Simulation summary

According to optB88-vdW//rev-vdW-DF2, the reaction RhCp(CO)2* → RhCp(CO)* + CO* on Rh(111) precovered with 1.3 (Cp) per nm² (1.57 nm² cell) (remark: the same calculation in rev-vdW-DF2 missed its lab check on clean surfaces' barriers; the clean surface's value is doubtful) has a ΔETS relative to the clean surface (gas-phase reference for both) of -0.04 eV.
According to r²SCAN+rVV10//rev-vdW-DF2, the reaction MoH2Cp2* + H* → MoHCp2* + H2* on Mo(110) precovered with 4.6 H per nm² (1.75 nm² cell) (remark: the same calculation in rev-vdW-DF2 missed its lab check on clean surfaces' barriers; only an estimate, as no saddle converged; the clean surface's value is doubtful; the clean surface's cell may differ in width) has a ΔETS relative to the clean surface (gas-phase reference for both) of -0.93 eV.
At the rev-vdW-DF2 level, HCOOH* → HCOO* + H* on ethylbenzene-precovered Ru(0001) (1.3 molecules/nm²) (1.59 nm² cell, PhEt: ethylbenzene) (remark: this method missed its lab check on clean surfaces' barriers; the clean surface's cell may differ in width) shows a ΔETS relative to the clean surface (gas-phase reference for both) of 0.00 eV.